Calculated properties

PBEsol run on ErPd2Sn (Fm-3m), (110) surface, 4.7 Å film finished: workfunction = 3.1 eV
vdW-DF2 run on Ni3 Pd2 (#166), (10-11)-oriented surface, 4.5 Å film finished: workfunction = 5.3 eV
r²SCAN+rVV10 run on D022 niobium trialuminide (#139), (100)-oriented surface, 9.6 Å film finished: workfunction = 4.4 eV
rev-vdW-DF2 run on Mo3 S10 Ti2 (#8), two-dimensional structure, 2 layers finished: workfunction = 6.1 eV
HISS run on As1 Hf6 Sb2, film, in (10-10) orientation,, about 13 Å thick (on the ordered crystal's own axes), with Nb for the outermost Hf finished: workfunction = 4.1 eV
r²SCAN+SOC run on Rh1 Ru4 Ti5 (#123), (110)-oriented surface, 8.6 Å film finished: workfunction = 4.6 eV
MS-PBEl run on Mo1 W6 (#139), (101)-oriented surface, 9.4 Å film finished: workfunction = 3.9 eV
r2SCAN run on cobalt monosilicide (#14), (100)-oriented surface, 7.6 Å film finished: workfunction = 4.7 eV; vs experiment: CoSi (P213): work function = 4.87 eV (polycrystal)
BEEF-vdW run on C2 N2 Ti3 V1 (#8), (010)-oriented surface, 7.4 Å film finished: workfunction = 3.8 eV
HSE06 run on Mo2 Ta1 Ti1 (#63), (001)-oriented surface, 4.5 Å film finished: workfunction = 4.6 eV
r²SCAN+SOC run on Au3 Ba1 Ge1 (#107), (100)-oriented surface, 11.9 Å film finished: workfunction = 3.8 eV
v2-sregTM run on Ru3 Ta1 (#194), (0001)-oriented surface, 4.3 Å film finished: workfunction = 4.7 eV
HSE06 run on Cu1 Rh2 W1 (#139), (100)-oriented surface, 9.6 Å film finished: workfunction = 4.8 eV
LDA run on Ca1 Ge2 Rh2 (#129), (100)-oriented surface, 6.3 Å film finished: workfunction = 4.2 eV
PBEsol run on Ag3 Ir1 Y4 (#123), (110)-oriented surface, 12.4 Å film finished: workfunction = 3.4 eV
HSE06 run on Ga1 Sc2 Zn1, film, in (110) orientation,, about 9 Å thick, with Al for the outermost Ga finished: workfunction = 3.9 eV
r2SCAN run on Fe3 Ni5 (#160), (11-20)-oriented surface, 4.9 Å film finished: workfunction = 4.2 eV
AM05 run on MoNi8 (I4/mmm), (100) surface, 7.4 Å film finished: workfunction = 4.5 eV
HSE06 run on Ba4 In1 O1, film, in (001) orientation,, about 9 Å thick (on the ordered crystal's own axes) (remark: doubtful: this k-mesh is coarse for a metal) finished: workfunction = 2.1 eV
r2SCAN run on Zr2PtNi2 (P4/mbm), (100) surface, 3.4 Å film finished: workfunction = 4.1 eV
BEEF-vdW run on Ge2 Nb1 Ti2 (#127), (100)-oriented surface, 6.8 Å film finished: workfunction = 4.3 eV
HSE06 run on Au1 Bi1 Mg1 Te3 (#11), (100)-oriented surface, 8.4 Å film (remark: doubtful: the smearing may have much effect on the result) finished: workfunction = 3.9 eV
MS1 run on Ge6 Mo2 W1 (#69), (010)-oriented surface, 8.2 Å film finished: workfunction = 4.5 eV
rMS-RPBEl run on Mg2 Rh1, film, in (110) orientation,, about 11 Å thick finished: workfunction = 4.0 eV
PBEsol run on La2Ta2O5Se2 (I4/mmm), (101) surface, 4.0 Å film finished: workfunction = 3.0 eV
r²SCAN+rVV10 run on Ag3 Sn1, film, in (0001) orientation,, about 7 Å thick, with Bi for the outermost Sn (remark: doubtful) finished: workfunction = 4.4 eV
PBEsol run on Nb1 Ta2 W5 (#139), (100)-oriented surface, 11.3 Å film finished: workfunction = 4.8 eV
LDA run on Ir1 Np1 Sn1 (#189), (10-10)-oriented surface, 6.3 Å film finished: workfunction = 3.5 eV
HSE06 run on Ag4 Au3, film, in (001) orientation,, about 12 Å thick, with Cd for the outermost Ag finished: workfunction = 4.2 eV
r2SCAN run on Au1 Pd3 Zn1 (#15), (001)-oriented surface, 6.8 Å film finished: workfunction = 5.1 eV
r²SCAN+SOC run on Si6 V1 W2 (#21), (001)-oriented surface, 19.3 Å film finished: workfunction = 4.3 eV
mBEEF run on BaPd2Ga (P63/mmc), (10-10) surface, 3.8 Å film finished: workfunction = 2.7 eV